At the optB88-vdW//rev-vdW-DF2 level, Mo(NH2)(CO)4* dissociation to Mo(NH)(CO)4* and H* on the Mo/N termination of β-Mo2N(001) (remark: this method puts whole depositions too far uphill; a ligand is bound by another atom than usual) shows a ΔrE for separately adsorbed species of 0.40 eV.

At the r2SCAN+rVV10 level, the ligand transfer O* + PCl3 → O-PCl2* + Cl*, which hands Cl to a top Zr atom (originally bonded to 6 O) on clean m-ZrO2(-111) (1.33 nm^2 surface supercell) (remark: not checked against measurements; the ligand ends on another atom) shows an energy of reaction at the most stable site found, referenced to the separated reactants of -3.02 eV.

According to optB88-vdW//rev-vdW-DF2, the reaction CH3CH2I* → CH2CH2I* + H* on Ru(0001) precovered with 2.0 CH2CHCHCH2 per nm² (1.02 nm² cell) (remark: not checked against measurements; an adsorbed state may be short-lived) has a ΔrE for separately adsorbed species of 0.25 eV.

At the optB88-vdW//rev-vdW-DF2 level, the elementary step CH2C(C)CH2* → CH2C(C)CH* + H* at the Al/Ru-terminated (110) surface of RuAl (remark: not checked against measurements) shows a ΔrE for separately adsorbed species of 0.03 eV.

At the optB88-vdW//rev-vdW-DF2 level, the reaction Zr(CH3CH(CH2)CH3)I3* → ZrI3* + CH3CH(CH2)CH3* on Al-terminated D023-ZrAl3(110) (remark: this method puts whole depositions too far uphill) shows a ΔrE for separately adsorbed species of 0.14 eV.

At the r2SCAN+rVV10 level, the ligand transfer F* + SiCl2(CH3)2 → Cl* + SiFCl(CH3)2, which hands Cl to a top Mg atom (originally bonded to 5 F) on MgF2 surface with (110) orientation (1.58 nm^2 surface supercell) (remark: not checked against measurements; the ligand ends on another atom) shows an energy of the separated products relative to the most strongly bound state found of 1.40 eV.

At the rev-vdW-DF2 level, HfH(NH2)* → HfH* + NH2* on Hf/N-terminated HfN(100) (remark: this method puts whole depositions too far uphill) shows a ΔrE for separately adsorbed species of 1.33 eV.

At the HSE06-D3(BJ)//r2SCAN+rVV10 level, the ligand transfer F* + TiCl4 → Cl* + TiFCl3, which hands Cl to a top Zr atom (originally bonded to 6 F; already with 2 Cl in place of as many F) on beta-ZrF4 (100) (1.54 nm^2 surface supercell) (remark: not checked against measurements; other bonds change too) shows a reaction energy from the separated reactants to the separated products of 0.15 eV, a ΔE_rxn (separated reactants → adsorbed products, before desorption) of -0.91 eV and a desorption energy of the volatile product of 1.06 eV.

At the rev-vdW-DF2 level, fluorine loss from adsorbed SiF3I (SiF3I* → SiF2I* + F*) on the Ni/Si-terminated NiSi(010) slab with bulk axes b < a < c (remark: not checked against measurements) shows a ΔrE for separately adsorbed species of -1.02 eV.

At the r2SCAN+rVV10//rev-vdW-DF2 level, the reaction Mo((CH3)3CN)(N(CH3)2)2* → Mo((CH3)3CN)(N(CH3)2)* + N(CH3)2* on Mo/Si-terminated tetragonal MoSi2(110) (remark: this method puts whole depositions too far uphill) shows a ΔrE for separately adsorbed species of 0.09 eV.

At the PBE0-D3(BJ) on r2SCAN+rVV10 geometries level, the reaction La-O + H2S → La-SH + H-O of one molecule with one La-O bond in amorphous phase of La2Si2O7 (at a representative 2.51 Å La–O bond, with the attacked La coordinated by 8 O, and the leaving O by 1 Si and 3 La at 103°, 106° and 118° to that bond) (remark: the same calculation in r2SCAN+rVV10 missed its lab check on reaction energies; a learned potential made the glass; other bonds change too; the search is unsure in glasses with a metal; the molecule splits at another bond first; the attacked bond doesn't fully break; counted from a lower form of the glass) shows a ΔE_rxn (vs. free molecule + empty glass, negative = favourable) of 0.56 eV.

According to RPBE//r2SCAN+rVV10, the reaction O-H* + O-Al(OiPr)2* → (O)2Al(OiPr)* + iPrOH (later ligand exchange; following O-H* + Al(OiPr)3 → O-Al(OiPr)2* + iPrOH; the grafted Al is bonded to one O and one OH of the surface) on OH-terminated amorphous SiO2 (4.1 OH nm⁻²) (slab area 1.45 nm² per cell) (remark: not checked against measurements; one patch of a glass that a learned potential made) has a reaction energy to the separated products of 1.10 eV, an energy of reaction to the separated products at the best site found of 0.91 eV, a ΔE to the adsorbed products (before desorption) of -0.19 eV and an E_des of the gas-phase product of 1.29 eV.